{"compound": "CsRbPtBi2", "space_group": "Cmcm", "method": "HSE06", "calculated band gap [eV]": 0.95}